Computed values

Formula & Space group & Case & Functional & Remark & Result \\
\hline
CdSe (cadmium selenide) & P63mc, no. 186 & wurtzite & r2SCAN meta-GGA & - & q_Bader(Cd), 4-fold Se-coordinated site 0.81 e; q_Bader(Se), 4-fold Cd-coordinated site -0.81 e \\
binding of C2H3O2⁻ to [Mn(C2H3O2)(H2O)4]⁺ in water to form [Mn(C2H3O2)2(H2O)3] and H2O & - & ligand, in any protonation state: acetate & ωB97M-V/C-PCM//B3LYP-D4 with no outer waters & the same calculation in ωB97M-V/SMD missed its lab check & base-10 logarithm of the binding constant K at 25 °C 9.8 \\
Si0.5Ge0.5(100) slab with one Si-bound OH and one Ge-bound H per dimer, alternating between the two sides of the row & - & C atom (in C4F6; bonded to 2 F and C, and to Si of the surface) of reacted hexafluorobutadiene (inserted into a surface Ge-Si bond), areal coverage of 0.82 per square nanometer & r²SCAN ΔSCF on r²SCAN+rVV10 geometries & its lab check passed, but had no case like this; one random arrangement of the alloy; other products may be lower & C 1s core-level binding energy (CLBE, from the surface's pre-adsorption vacuum level, aligned to one measured peak) 293.10 eV \\
OH-terminated monoclinic ZrO2(001) (7.5 bridging OH nm⁻²) & - & band of the O-H stretch of hydrogen-bonded OH bonded to two Zr (the lower in wavenumber of 2 such; one mode per cell) at the reacting site after the step O-H* + SiMe3(NMe2) → O-SiMe3* + HNMe2, cell area 1.1 nm² & r²SCAN+rVV10 & not checked against measurements; the product may have lower forms & IR intensity per cell from the dynamic dipole normal to the surface 4.3 km/mol \\
Si(111):CH3 (one CH3 bound to each first-layer Si) & - & etch step (*Si)3Si(CH3) + HBr(g) → (*Si)2SiBr(CH3) + *SiH (HBr breaking the Si-Si back bond), 1.15 nm² surface cell & r²SCAN+rVV10 & - & final-state length of the newly formed Si–Br bond 2.30 angstrom; final-state length of the newly formed Si–H bond 1.49 angstrom \\
lone Nb adatom on a suspended h-BN sheet, one layer thick, with one SW defect & - & adsorbed from below & r²SCAN+rVV10 & this method missed its lab check; the atom heals the defect & out-of-plane position relative to the sheet centre plane -1.79 angstrom \\
rutile MgF2 & P42/mnm & interstitial Ar & DD-RSH-CAM & the guest may have taken a host atom's site; this charge state isn't settled & dNN(Ar–F) at q = +2 2.24 angstrom; dNN(Ar–Mg) at q = +1 2.35 angstrom \\
monoclinic hafnium oxide & P21/c, no. 14 & complex formed by substitutional niobium on the hafnium site and substitutional yttrium on the hafnium site, charge +1, spin 1/2, about C1 symmetry, nucleus: O with 2 Hf at 2.14 to 2.16 Å and 1 Y at 2.37 Å, with the most spin & PBEsol on HSE06 geometries & - & ¹⁷O A_iso -16.9 MHz; ¹⁷O dipolar hyperfine coupling T (A∥ = a_iso + 2T) -68.0 MHz; CQ(¹⁷O) -7.62 MHz; Voronoi spin population of the atom 0.467 electrons \\
bare Ru(0001) surface & - & one impact of a neutral 5 eV Cl atom, 0 K slab, normal-incidence trajectory whose line lies 0.77 Å from one Ru at the top and 1.30 Å from another Ru 2.0 Å under the top, taken at the projectile's force maximum & r²SCAN+rVV10 on r²SCAN geometries & not checked against measurements; one trajectory, not a mean & potential energy relative to the slab at rest and the projectile at infinity 1.71 eV \\
4H-silicon carbide & - & aluminum interstitial, 4H, q = +1 & DFT (PBEsol) & from a small supercell, whose images affect the defect strongly & separation between the aluminum atom and each of its 2 nearest silicon atoms 2.37 angstrom; Al–Si bond-stretching stiffness for each of the 2 Si atoms closest to Al 9.2 eV/Å²; d(Al–Si) for the 3rd–4th nearest Si atoms 2.40 angstrom; radial force constant per pair for the 3rd to 4th shortest Al–Si distances 8.0 eV/Å²; 5th shortest Al–Si interatomic distance 2.45 angstrom; bond-stretching force constant k between Al and its 5th closest Si atom 6.4 eV/Å² \\
bare C54-TiSi2(001) & - & surface Si atom (bonded to 4 Ti and Si, and to Zr of the adsorbate; 0.1 Å below the adsorbate-free surface's top heavy atom) beside intact adsorbed ZrCp(NMe2)3, coverage 0.64 per nm² & PBEsol ΔSCF on r²SCAN+rVV10 geometries & its lab check passed, but had no case like this; the thin slab distorts; the surface is metastable, as it has a lower form; at best metastable, as a reacted form is lower & BE(Si 2p3/2) relative to the Fermi edge with single-line experimental calibration 99.06 eV; Si 2p3/2 binding energy shift relative to the substrate peak -0.09 eV \\
a-In–Ga–Zn–O with cation ratio In:Ga:Zn = 3:1:1 & - & nearest metal to an H on metal at an O vacancy holding one H (charge +1) & HSE06 ΔSCF on r²SCAN geometries & not checked against measurements; a learned potential made the glass & Zn 2p XPS BE shift variability between sites where the probed atom is Zn (1 SD, n = 6) 0.26 eV \\